r²SCAN+rVV10 run on monoclinic As₂Rh₂SSe (space group No. 4) (remark: doubtful: it includes the strain energy of another functional's geometry) finished: formation energy per atom = -0.72 eV atom⁻¹
r2SCAN run on Mo3Sb (space group Pm-3n) finished: formation energy per atom = 0.10 eV atom⁻¹
r2SCAN run on trigonal CNNb₄ (space group No. 164) finished: formation energy per atom = -0.78 eV atom⁻¹
LDA run on rhombohedral CuF₂K (space group No. 166) (remark: doubtful: it includes the strain energy of another functional's geometry) finished: formation energy per atom = -1.94 eV atom⁻¹